Calculated properties

Task: estimate the r2SCAN meta-GGA result for In₄Sr₃ in Immm, No. 71.
Answer: optical dielectric constant (real part, 633 nm) -4.1 and imaginary dielectric function ε_2(633 nm) 20

Task: estimate the r2SCAN meta-GGA result for InNiY in P6̄2m, No. 189.
Answer: optical dielectric constant (real part, 633 nm) 2.5 and imaginary dielectric function ε_2(633 nm) 18

Task: estimate the r2SCAN+rVV10 result for ScYTe₂ in R3̄m, No. 166.
Answer: optical dielectric constant (real part, 633 nm) -1.8 and imaginary dielectric function ε_2(633 nm) 2.9

Q: What does r2SCAN+rVV10 give for Mo₃GaTe₃ in P6₃/m, No. 176?
A: The optical dielectric constant (real part, 633 nm) is 24 and the imaginary dielectric function ε_2(633 nm) is 21.

Q: What does r2SCAN meta-GGA give for AuPd₈Ge₂ in Immm, No. 71?
A: The optical dielectric constant (real part, 633 nm) is -10 and the imaginary dielectric function ε_2(633 nm) is 19.

Task: estimate the r2SCAN meta-GGA result for Ga₃Zn₂Ag₆ in R3̄m, No. 166.
Answer: optical dielectric constant (real part, 633 nm) -27 and imaginary dielectric function ε_2(633 nm) 12

Q: What does r2SCAN meta-GGA give for Cu₆Sr₂As₃ in P6̄2m, No. 189?
A: The optical dielectric constant (real part, 633 nm) is 7.4 and the imaginary dielectric function ε_2(633 nm) is 13.

Q: What does r2SCAN meta-GGA give for YAgGa2 in Cmcm?
A: The optical dielectric constant (real part, 633 nm) is 0.19 and the imaginary dielectric function ε_2(633 nm) is 22.